Within r2SCAN+rVV10, a free-standing Hf0.5Zr0.5O2 slab (parent phase: polar orthorhombic Pca21, orientation: (011), cation layers: 8) (polar axis c, Hf and Zr in alternate planes, with 3 × (O replaced by NH) on each face per 37 Å² cell) (remark: not checked against measurements; it may have no barrier to the lower form; only metastable) is found to have a mean Bader charge of the cations in cation layer 7 from the face the polarization points toward of 2.62 e and a mean Bader charge of the cations in cation layer 8 from the face the polarization points toward of 2.53 e. a free-standing (001) film of 8 cation layers cut from polar orthorhombic (Pca21) HfO2 (polar axis c, with 2 × (O replaced by 2 F) on each face per 26 Å² cell, faces named by its polarization as cut) was studied in r2SCAN+rVV10 (remark: not checked against measurements; the film left that phase as it relaxed, and what it became depends on the search), where its mean Bader charge of the cations in cation layer 7 from the face the polarization points toward equals 2.65 e and its mean Bader charge of the cations in cation layer 8 from the face the polarization points toward equals 2.75 e. Within r2SCAN+rVV10, a free-standing ZrO2 slab (parent phase: polar orthorhombic Pca21, orientation: (011), cation layers: 8) (polar axis c, 1×2 cell, with 1 × (F⁻ added on the positive face and O replaced by F on the negative face) per 76 Å² cell) (remark: not checked against measurements; it may have no barrier to the lower form; only metastable) is found to have a mean Bader charge of the cations in cation layer 7 from the face the polarization points toward of 2.67 e and a mean Bader charge of the cations in cation layer 8 from the face the polarization points toward of 2.63 e.